r²SCAN+rVV10 with HSE06 band edges run on Pnma Bi2S3(100) on P-4m2 Ga2AsP(100) [zincblende (110)] finished: valence band lineup (film measured from the substrate) = -1.34 eV